Computed values

When cubic LuCu<sub>6</sub>O<sub>8</sub> (space group Fm-3m, cubic) is calculated with SevenNet-0 (machine-learned potential), the bulk modulus is 130 GPa. When tetragonal Pb<sub>2</sub>TiSnO<sub>6</sub> (space group I4mm, tetragonal) is calculated with DFT-PBEsol, the hole mass (harmonic mean over directions) is 0.612 m_e and the highest zone-centre vibration of the computed cell is 779.6 cm⁻¹. We ran DFT-r2SCAN on a Sn substitutional on In (SnIn) in a sheet of In<sub>2</sub>Po<sub>5</sub> (1 in every 10 substituted) and found that its lattice constant a is 4.490 Å, its lattice constant b is 17.19 Å, its height between the outermost atoms is 4.400 Å, its mean distance from the doped site to its 4 nearest neighbours is 3.040 Å and its change in area per atom is -0.400 %. We ran EAM (force field) on a (101)-oriented surface of tetragonal Pt<sub>4</sub>NiAg (space group P4/mmm, tetragonal) (film thickness 10.7 Å) and found that its surface energy is 2.37 J/m2. We ran r²SCAN+SOC on a neutral Pt-on-Ga antisite defect (PtGa) in tetragonal NbPt<sub>6</sub>Ga (space group P4/mmm, tetragonal) (simulation box of 32 atoms) and found that its density of states within about 0.4 eV of the Fermi level is 0.518 states/eV per atom. We ran DFT-HSE06 on the (100) surface of WVO4 (space group Pmn21) (7.0 Å film) (remark: doubtful) and found that its electron affinity is 3.99 eV. We ran r²SCAN-L on Ta substituting for Sc in ScHfIr2 (space group P4/mmm) (1 in 8) (remark: doubtful: it includes the strain energy of another functional's geometry) and found that its substitution energy is 1.76 eV. We ran r²SCAN+SOC on a neutral C-site vacancy (VC) in tetragonal CaPt<sub>2</sub>B<sub>2</sub>C (space group I4/mmm, tetragonal) (30-site supercell, all Δμ = 0 relative to the elemental phases) (remark: doubtful: it includes the strain energy of another functional's geometry) and found that its formation energy is 1.01 eV.